{"formula": "tetragonal Cs2MgCdSb2 (cesium magnesium cadmium antimonide)", "sg": "P-4m2", "xc": "r²SCAN", "calculated VBM–CBM gap [eV]": 0.49}
{"formula": "CoNiB", "sg": "Fdd2", "xc": "PBEsol+SOC", "calculated VBM–CBM gap [eV]": 0.00}
{"formula": "WRu5", "case": "(10-10) film, about 8 Å thick ({11-20} on the underlying hexagonal axes)", "xc": "HSE", "calculated VBM–CBM gap [eV]": 0.00}
{"formula": "trigonal Mg4Rh2Ag3 intermetallic", "sg": "P-3m1", "case": "(0001) surface plane, 8.4 Å film", "xc": "DFT-LDA", "calculated VBM–CBM gap [eV]": 0.00}
{"formula": "monoclinic Ag2MnAlS4 (silver manganese aluminum sulfide)", "sg": "C2", "xc": "HSE", "calculated VBM–CBM gap [eV]": 0.00}
{"formula": "Zr2O (zirconium oxide)", "case": "(010) slab, about 8 Å thick, with Hf for the outermost Zr", "xc": "HISS", "calculated VBM–CBM gap [eV]": 0.00}
{"formula": "tetragonal LaPtAlSi2 (lanthanum platinum aluminum silicide)", "sg": "I4mm", "case": "(100) surface plane, 13.0 Å film", "xc": "HSE", "calculated VBM–CBM gap [eV]": 0.00}
{"formula": "Sc6Zr2Ag", "sg": "P-62m", "case": "(10-10) surface, 7.3 Å film", "xc": "GGA-PBEsol", "calculated VBM–CBM gap [eV]": 0.00}
{"formula": "triclinic CaScMg4Cu4 intermetallic", "sg": "P-1", "xc": "HSE12s", "calculated VBM–CBM gap [eV]": 0.00}
{"formula": "Ba2NiZn", "sg": "R3m", "case": "(11-20) surface, 8.7 Å film", "xc": "GGA-PBEsol", "calculated VBM–CBM gap [eV]": 0.00}
{"formula": "monoclinic K4ThO4 (potassium thorium oxide)", "sg": "C2/m", "case": "(010) surface plane, 7.5 Å film", "xc": "HSE", "calculated VBM–CBM gap [eV]": 2.25}
{"formula": "tetragonal CaAu4Cd2 intermetallic", "sg": "I4/mmm", "case": "(100) surface plane, 10.6 Å film", "xc": "HSE12", "calculated VBM–CBM gap [eV]": 0.00}
{"formula": "tetragonal AgZn4 intermetallic", "sg": "I4/mmm", "case": "(001) surface plane, 9.6 Å film", "xc": "HSE", "calculated VBM–CBM gap [eV]": 0.00}
{"formula": "tetragonal LaRhPdSbAs", "sg": "P4/nmm", "case": "(100) surface plane, 13.4 Å film", "xc": "r²SCAN", "calculated VBM–CBM gap [eV]": 0.00}
{"formula": "monoclinic CdZn4Te5 (cadmium zinc telluride)", "sg": "Cm", "case": "(010) surface plane, 4.3 Å film", "xc": "GGA-PBEsol", "calculated VBM–CBM gap [eV]": 2.31}
{"formula": "rhombohedral BaMg2Au intermetallic", "sg": "R3m", "case": "(11-20) surface plane, 4.8 Å film", "xc": "r2SCAN+SOC", "calculated VBM–CBM gap [eV]": 0.00}
{"formula": "monoclinic KAuCdS2 (potassium gold cadmium sulfide)", "sg": "P2/c", "case": "(010) surface plane, 16.0 Å film", "xc": "r2SCAN+rVV10", "calculated VBM–CBM gap [eV]": 2.37}
{"formula": "orthorhombic CaZrO3", "xc": "HSE", "calculated VBM–CBM gap [eV]": 5.68}
{"formula": "Hf2TaS3Te3", "sg": "Cm", "xc": "r2SCAN+rVV10", "calculated VBM–CBM gap [eV]": 0.00}
{"formula": "monoclinic NbCr2Se6 (niobium chromium selenide)", "sg": "C2/m", "case": "nanosheet, 2 layers", "xc": "HSE", "calculated VBM–CBM gap [eV]": 0.00}
{"formula": "monoclinic Ca2Ge3O8", "sg": "C2/m", "case": "(110) surface plane, 5.1 Å film", "xc": "HSE", "calculated VBM–CBM gap [eV]": 4.87}
{"formula": "NaO", "sg": "Cmce", "case": "(110) surface, 6.4 Å film", "xc": "r2SCAN+D3(BJ)-ATM", "calculated VBM–CBM gap [eV]": 2.48}
{"formula": "tetragonal Hf5Zn3 intermetallic", "sg": "P4/mmm", "xc": "GGA-PBEsol", "calculated VBM–CBM gap [eV]": 0.00}
{"formula": "cubic In3GaSe4 (indium gallium selenide)", "sg": "Pm-3m", "xc": "HSE", "calculated VBM–CBM gap [eV]": 0.00}